Calculated properties

[r²SCAN] amorphous InGaZnO₄ with a low mass density of 5.53 g cm⁻³, Zn atom (bonded to 4 O; 2.72 Å from the defect) at interstitial H (charge -1; as H on metal; nearest metals Zn at 1.8 Å, In at 1.9 Å, Ga at 2.6 Å, Zn at 2.7 Å and Ga at 3.4 Å) (remark: such values missed their lab check; a learned potential made the glass; usually not the lowest form at this charge): zinc-67 quadrupolar coupling C_Q = -12.4 MHz, EFG asymmetry parameter η = 0.27